Calculated properties

Crystal, Symmetry, Case, Functional, Remark, Result
Mo–O bond cleavage in MoO2(OH)-OMoO2OH (MoO3 cluster model) by HF2⁻ and NH4⁺ in aqueous solution, -, "3 more waters included explicitly, 1 mol dm⁻³ etchant with its components already associated, metal first takes up the new ligand", LC-ωPBE-D3(BJ)/SMD//B3LYP-D4, "this method missed its lab check; the change with temperature is unreliable; a lower path may exist; the metal has fewer neighbors than in many solids, so may react far more easily than its film; the metal may hold too few waters; ωB97M-V's barriers on metals are below measured ones; forms with a further bridge, which can be much lower, were left out", lg(k/s⁻¹) per bond from Eyring theory at 80 °C and c(preassociated etchant) = 1 mol/L 6.6
pristine MgO (100) facet, -, "C atom (bonded to 2 H, C and Al; one of 3 alike) of intact adsorbed AlEt3, θ = 0.71 nm⁻²", r²SCAN ΔSCF on r²SCAN+rVV10 geometries, "its lab check passed, but had no case like this", "E_B(C 1s) (adsorbate-free surface E_vac = 0, calibrated to one experimental line) 287.69 eV"
the aqueous cleavage of the Si-Cl bond of Si(SiH3)3-Cl (a cluster model of silicon after a halogen's etch) by HF2⁻, -, "1 further explicit water, etchant at 1 mol/L, associative path", ωB97M-V/C-PCM//B3LYP-D4, "this method missed its lab check; with so few waters the separated reactants lie too high, so the etchant seems too reactive", "Gibbs free energy of association of the separated reactants into the reactant complex at 25 °C 16.3 kJ/mol; free energy of the Si–F bond-forming transition state TS1 relative to the isolated reactants at 25 °C 17.1 kJ/mol; ΔG_IM relative to the sum of the isolated reactants (adduct intermediate, T = 25 °C) -21.0 kJ/mol; Gibbs free energy change from the separated reactants to the product complex at 25 °C -28.7 kJ/mol"
pristine Pt(111), -, "surface Pt atom (bonded to 9 Pt, and to O of the adsorbate; level with the adsorbate-free surface's top heavy atom) beside intact adsorbed hexafluoroacetylacetone (enol), θ = 0.94 nm⁻²", PBEsol ΔSCF on r²SCAN+rVV10 geometries, "its lab check passed, but had no case like this", Pt 4f7/2 core-level binding energy relative to E_F (calibrated against one experimental peak) 71.23 eV; E_B(Pt 4f7/2) − E_B(substrate Pt 4f7/2) 0.17 eV
c(4×4)β reconstruction of clean AlAs(001), -, "reaction H2(g) → H* + H* (dissociative adsorption) at the two atoms of one dimer (bare As and bare As), dimer at the centre of its block, simulation cell of 1.28 nm²", RPBE//r²SCAN+rVV10, not checked against measurements, adsorption energy of the reactant before it reacts (negative values mean binding) 0.03 eV
second intermediate in the aqueous cleavage of the Ge-Ge bond of Ge(GeH3)(OH)2-GeH3 (a cluster model of germanium) by OH⁻, -, "no further explicit waters, etchant at 1 mol/L, associative path; at this point: with the bond broken and a new group on the center", B3LYP-D4/C-PCM, -, interatomic distance r(Ge-Ge) for the bond to the departing group 4.184 angstrom
wurtzite-type ZnO containing Al at 4.17% of cation sites and charge-balancing cation vacancies at 2.08% of cation sites, -, "fully relaxed, one Zn45Al2O48 SQS, lowest unconstrained polarization switching pathway found for 48 f.u.", DFT (PBEsol), not checked against measurements, ΔE_sw (switching barrier) 46.3 meV per formula unit
"hydroxylated α-cristobalite SiO2(101) (single silanols, 4.9 OH/nm²)", -, "reaction O-SiH2(NHtBu)* + N2O → O-SiH(NHtBu)(OH)* + N2 (oxidant's insertion; following O-H* + SiH2(NHtBu)2 → O-SiH2(NHtBu)* + tBuNH2; the grafted Si is bonded to one O of the surface), lateral cell size 1.63 nm²", r²SCAN+rVV10, -, "outward dipole moment change Δμ per cell after the reaction step, relative to the surface before it, excluding any gas-phase product -0.06 e Å"
ZrCl4/graphite(0001), -, "intact molecule, surface coverage 0.77 nm^-2", r²SCAN+rVV10, -, "E_def,surf 0.00 eV; distortion energy of the adsorbate, E_dist,ads 0.01 eV; adsorbate-surface interaction energy relative to the deformed fragments -0.50 eV; E_c^nl contribution to E_ads -0.37 eV; change in zero-point vibrational energy on adsorption 0.01 eV; highest harmonic ν̃ of the adsorbate 422 cm^-1"
pristine (001) facet of monoclinic-phase HfO2, -, "ordered monolayer of the thiol C6H5F9S (R-SH → RS* + H*, R = 1H,1H,2H,2H-perfluorohexyl, H* on a surface anion), areal density 3.79 nm⁻², 1-molecule supercell", optB88-vdW on rev-vdW-DF2 geometries, this kind of calculation missed its lab check; such changes were mostly too negative; the surface may rebuild to a lower form, coating-induced vacuum level shift without band bending 0.34 eV
amorphous 3:2:1 indium-gallium-zinc oxide, -, "O atom (bonded to 4 In at 2.19 to 2.24 Å), defect-free, melt-quenched sample 7", HSE06 on r²SCAN geometries, such values missed their lab check; a learned potential made the glass, ¹⁷O quadrupole coupling C_Q (eQV_zz/h) 2.44 MHz
gas-phase ligand exchange between RuHF4 and SiH4 to form RuH2F3 and SiH3F, -, -, transition-state theory with Eckart tunneling on PBE0-D3(BJ)//ωB97X-D3(BJ), "not checked against measurements; needs a change of spin, so may be far slower", lg(k/cm³ molecule⁻¹ s⁻¹) for reaction on the quartet spin surface at 100 °C and p → ∞ -18.8; lg(k/cm³ molecule⁻¹ s⁻¹) for reaction on the quartet spin surface at 200 °C and p → ∞ -17.5; lg(k/cm³ molecule⁻¹ s⁻¹) for reaction on the quartet spin surface at 300 °C and p → ∞ -16.7; lg(k/cm³ molecule⁻¹ s⁻¹) for reaction on the quartet spin surface at 400 °C and p → ∞ -16.1
a-Ga-Zn-O (cation ratio Ga:Zn = 5:1), -, "O atom (bonded to 3 Ga; to 2 Ga and 1 Zn without the defect; 3.62 Å from the defect) at interstitial H (charge -1; as a hydroxyl; nearest metals Ga at 2.5 Å, Ga at 2.8 Å, Ga at 2.8 Å, Ga at 2.8 Å and Zn at 3.2 Å)", LAK on r²SCAN geometries, "such values missed their lab check; a learned potential made the glass; metals trap two of the electrons; the sign means little, as η is near 1", ¹⁷O quadrupole coupling C_Q (eQV_zz/h) 3.54 MHz
amorphous InGaZnO4 with 6.9 OH/nm², -, "band of the N-H stretch of hydrogen-bonded NH bonded to C and Si (one mode per cell) at the reacting site before the step O-H* + O-SiH2(NHtBu)* → (O)2SiH2* + tBuNH2 (earlier: SiH2(NHtBu)2 binds at O-H and loses NHtBu as tBuNH2), A_cell = 1.2 nm²", DFT (PBEsol), "not checked against measurements; one small patch, and a learned potential made the glass; rough, from few k-points", IR intensity per cell summed over both in-plane directions 39 km/mol
the transition state of the gas-phase oxidative addition RhCp + HF → RhHCpF, -, triplet path, ωB97X-D3(BJ), -, absolute value of the imaginary frequency 973 cm^-1; Σq_Hirshfeld (atoms of reactant 1) 0.24 e; excess of spin-up over spin-down electrons on the first reactant's atoms 1.87
wurtzite ZnO, P63mc, "vanadium (V, which isn't a vacancy) on Zn's site, charge +1, spin 1, about C3v symmetry", DD-PBE0 on HSE06 geometries, -, summed spin population Σρ(O) 0.13 electrons; summed spin population Σρ(V) 1.84 electrons; summed spin population Σρ(Zn) 0.03 electrons
surface reaction AlH3Cl* → AlH2Cl* + H* on aluminum-terminated D023-ZrAl3(110), -, -, optB88-vdW//rev-vdW-DF2, this method puts whole depositions too far uphill, ΔE of reaction with adsorbates at infinite separation -0.31 eV
wurtzite AlN, "P63mc, #186", "defect pair of a substitutional Ge impurity at the Al site and a vacancy on the N sublattice, charge -3, spin 1/2, about Cs symmetry, nucleus: Al with 4 N at 1.81 to 1.94 Å, 3.27 Å from the atom with the most spin, mean of 2 alike", DD-PBE0 on HSE06 geometries, -, ²⁷Al quadrupolar coupling constant -10.0 MHz; site spin magnetisation (Voronoi-cell integration) -0.001 electrons
H3O⁺-promoted hydrolysis of the Ge–O bond of the SiGe oxide model cluster Ge(OH)3-OSiH3 in water, -, "2 extra explicit H2O, [etchant] = 1 M, associative pathway", LC-ωPBE-D3(BJ)/SMD//B3LYP-D4, "this method missed its lab check; in ωB97M-V/SMD it lies below a neighboring minimum, so is no barrier from that side; probably too high, as the hydronium must stay beside the bond", Gibbs free energy of the first transition state (Ge-O bond formation and H transfer) relative to the separated reactants at 25 °C 38.9 kJ/mol
cubic BP, -, "substitutional La impurity at the B site, q = +1, spin 1/2, with off-center relaxation of La, phonon-electron scattering omitted", r²SCAN + T-matrix and Boltzmann transport, "this method missed its lab check on dopants that give free carriers; leaves out scattering by the defect's spin or reorientation; rough, as its electronic state depends on the k-points; rough, as an atom is too loosely held to be harmonic", κ_lat(300 K) at a defect concentration of 1×10¹⁷ cm⁻³ 467 W/m-K; lattice thermal conductivity at 300 K for a defect concentration of 1 × 10¹⁸ cm⁻³ 431 W/m-K; phonon contribution to the thermal conductivity at 300 K with 1 × 10¹⁹ defects per cm³ 287 W/m-K; κ_L at 300 K with 1 × 10²⁰ defects/cm³ 94.5 W/m-K
amorphous 3:1:2 indium-gallium-zinc oxide, -, "In atom (bonded to 6 O; 3.86 Å from the defect) at an O vacancy holding one H (charge -1; as H on metal; the missing O was bonded to 1 In and 2 Zn; nearest metals Zn at 1.8 Å, Zn at 2.0 Å, In at 2.1 Å, In at 3.3 Å and Ga at 3.4 Å)", LAK on r²SCAN geometries, "such values missed their lab check, which had only other elements; a learned potential made the glass; it may ionize in a larger cell; metals trap two of the electrons, and in HSE06 such forms are almost never as stable as charge +1", ¹¹⁵In NQCC (C_Q) -118 MHz
the reaction Co(CO)3(NO)(g) + 2 SiCl4(g) + 5 H2(g) → CoSi2(s) + 3 CO(g) + 1/2 N2(g) + 8 HCl(g) + H2O(g), -, -, ωB97M-V with measured sublimation enthalpies and rev-vdW-DF2's formation energy of the solid, this method missed its lab check, heat of reaction at 298 K (ΔH) 1.77 eV
interstitial H in amorphous In-Si oxide (In:Si = 14:1), -, -, HISS, "a learned potential made the glass; not checked against measurements; some of its traps are shallow in r2SCAN, and may ionise in a larger cell", std. dev. across sites of the relative energy of OH with two neighboring trapped electrons vs. the hydride (charge -1) 0.42 eV
H-terminated Ge(110) (one H per top Ge atom) with 8.8 H per nm² additionally adsorbed, -, "removal of one surface atom as GeH4(g), A = 1.36 nm² per surface cell", r²SCAN+rVV10, "not checked against measurements; a rebuilt layer, which a real surface needn't reach; an upper bound", "lowest removal energy found among the sites, with any ligands supplied by the surface 1.36 eV"
amorphous 1:1:2 indium-gallium-zinc oxide, -, "O atom (bonded to 2 In and 1 Ga; 3.75 Å from the defect) at an O vacancy with one H 4.3 Å away (charge -1; as H on metal; the missing O was bonded to 2 In and 2 Zn; the metals nearest to the vacant site are In at 1.7 Å, Zn at 1.9 Å, Zn at 2.0 Å, Zn at 2.6 Å and Zn at 3.3 Å)", DFT (r2SCAN), "not checked against measurements; a learned potential made the glass; it may ionize in a larger cell; metals trap two of the electrons, and in HSE06 such forms are almost never as stable as charge +1; includes a lasting rearrangement of the glass; without the cell's charged background, about 0.2 eV higher per unit of positive charge; with the core hole its sign may differ", "O 1s BE shift (initial state only) vs. mean O BE of the defect-free film -0.31 eV; initial-state contribution to the O 1s binding energy shift, referenced to the same atom with no defect present -0.05 eV"
bare Ag(111) surface, -, "band of the umbrella of CH3 bonded to Si (3 modes per cell) at the reacting site after the step SiMe3(NMe2) → SiMe3* + NMe2*, A_cell = 1.2 nm²", r²SCAN+rVV10, not checked against measurements; the product may have lower forms, IR intensity per cell with the field normal to the surface 1.1 km/mol
HfZrO4, Pc, "Ga on Hf's site next to interstitial H, polar orthorhombic phase, Hf and Zr in alternate (001) planes, charge +1, spin 1/2, about C1 symmetry, nucleus: O with 2 Hf at 2.10 to 2.18 Å, 1 Zr at 2.25 Å and 1 O at 2.27 Å, 2.27 Å from the atom with the most spin", hybrid DFT (HSE06), "a lower, rearranged state exists", local p-channel spin population (PAW-sphere projection) 0.327 electrons
"GaAs(001)-c(4×4)α, otherwise clean", -, "reaction C2H5* + H* → C2H6(g) (recombinative desorption) at the two atoms of one dimer (Ga-C2H5 and As-H), dimer at the centre of its block, simulation cell of 1.28 nm²", transition-state theory on HSE06-D3(BJ)//r²SCAN+rVV10, r2SCAN+rVV10 missed its lab check on barriers; the surface rearranged as it relaxed, common logarithm of the reaction rate constant over the barrier (s⁻¹) at T = 400 °C 1.9; common logarithm of the reaction rate constant over the barrier (s⁻¹) at T = 550 °C 3.9; common logarithm of the reaction rate constant over the barrier (s⁻¹) at T = 700 °C 5.3
Si3N4 on the polar faces of GaN, -, Si atom (bonded to 3 N at 1.73 to 1.80 Å; 1.7 Å from the defect's centre; 4.5 Å into the amorphous Si3N4 from the interface at the Ga face (0001) of GaN) at an N vacancy (charge 0; spin moment 1 μB; 3.4 Å into the amorphous Si3N4 from the interface at the Ga face (0001) of GaN) in a stack, r²SCAN ΔSCF on HSE06 geometries, atoms' shifts narrowly missed their lab check; one small model of the interface; the mean of any spin-split line; the frozen core made Si's shifts 12% too large in test molecules, silicon 2p binding energy minus its average over the interior of the amorphous Si3N4 lacking the defect -0.84 eV
SiH3SiH2 adsorbed on Si-terminated NbSi2(10-12) precovered with 5.2 I per nm², -, 1.53 nm² cell, optB88-vdW//rev-vdW-DF2, "the same calculation in rev-vdW-DF2 missed its lab check on clean surfaces; the layer rearranges into a higher form than its reference, and a lower one may exist; an adsorbed state may be short-lived; the clean surface was searched harder than the layer", adsorption energy difference from the bare surface (positive if weaker) 0.27 eV
gaseous Sb(SiH3)2, -, name: bis(silyl)antimony, binary-encounter-Bethe (BEB) theory on G0W0 levels//ωB97X-D3(BJ), not checked against measurements, "σ_ion (total, electron impact, 70 eV) 14.6 Å²; σ_ion (total, electron impact, 100 eV) 13.3 Å²; σ_ion (total, electron impact, 200 eV) 9.47 Å²; σ_ion (total, electron impact, 500 eV) 5.13 Å²; σ_ion (total, electron impact, 1000 eV) 3.00 Å²"
a-In-Zn-O (cation ratio In:Zn = 5:1), -, "In atom (neighbours O at 2.08, 2.13, 2.15, 2.18 and 2.21 Å; H at 1.89 Å; nearest metal Zn at 3.13 Å; 1.89 Å from the defect) at an O vacancy with one H 4.1 Å away (charge +1; as H on metal; the missing O was bonded to 4 In; the metals nearest to the vacant site are In at 2.2 Å, In at 2.3 Å, In at 2.5 Å, In at 2.7 Å and Zn at 2.9 Å)", LAK on r²SCAN geometries, "such values missed their lab check, which had only other elements; a learned potential made the glass", ¹¹⁵In NQCC (C_Q) 143 MHz; η_Q 0.66